Calculated properties

## a-Zn29.2Ge6.2W5.8O58.8
r²SCAN+rVV10 results
remark: a learned potential made the glass; this method failed its lab check; its conductivities tend to be low
Allen–Feldman (AF) thermal conductivity at T = 300 K: 0.665 W/(m K)
thermal diffusivity α at 300 K: 0.262 mm²/s

## a-ZTO (Sn:Zn = 73:27)
r²SCAN+rVV10 results
remark: a learned potential made the glass; this method failed its lab check; its conductivities tend to be low
vibrational thermal conductivity at 100 K in the Allen–Feldman model: 0.445 W/(m K)
vibrational thermal conductivity at 150 K in the Allen–Feldman model: 0.593 W/(m K)
vibrational thermal conductivity at 200 K in the Allen–Feldman model: 0.695 W/(m K)
vibrational thermal conductivity at 250 K in the Allen–Feldman model: 0.767 W/(m K)
vibrational thermal conductivity at 400 K in the Allen–Feldman model: 0.879 W/(m K)
vibrational thermal conductivity at 500 K in the Allen–Feldman model: 0.912 W/(m K)

## a-Nb21.4Al10.1O68.6
r²SCAN with HSE06's shift results
remark: a learned potential made the glass
computed Tauc gap: 4.310 eV
index of refraction (n) for 633 nm light: 2.001

## amorphous Si94La6 oxide
r²SCAN+rVV10 results
remark: a learned potential made the glass; the cells have voids
cv (harmonic, 100 K): 0.247 kJ/(kg K)
cv (harmonic, 150 K): 0.382 kJ/(kg K)
cv (harmonic, 200 K): 0.495 kJ/(kg K)
cv (harmonic, 250 K): 0.591 kJ/(kg K)
cv (harmonic, 300 K): 0.672 kJ/(kg K)
cv (harmonic, 400 K): 0.796 kJ/(kg K)

## a-La2O3, Co_i, arithmetic mean over sites
HSE06 results
remark: this method missed its lab check; a learned potential made the glass; only 1 of 5 sites gave a value
vertical charge transition level above the VBM, charge +3 to +4: -0.46 eV
E_CBM − ε_vert(+3→+4): 5.27 eV

## amorphous Al38La38Zr24 oxide
r²SCAN+rVV10 results
remark: a learned potential made the glass
gravimetric density: 5.110 g cm⁻³
elastic modulus (E): 110.764 GPa
cation coordination number (mean): 5.885
average bond distance: 2.211 angstrom
E_form: -3.552 eV/atom

## a-Mg–Al–Si–O (14.5 at.% Mg, 13.3 at.% Al, 12.5 at.% Si and 59.6 at.% O)
r²SCAN+rVV10 results
remark: a learned potential made the glass
gravimetric density: 2.894 g cm⁻³
elastic modulus (E): 112.434 GPa
cation coordination number (mean): 4.428
average bond distance: 1.843 angstrom
E_form: -3.067 eV/atom

## a-Si23P5.8Ge3.6O67.6
r²SCAN+rVV10 results
remark: a learned potential made the glass
high-frequency dielectric constant ε∞: 2.21
static permittivity εs: 4.20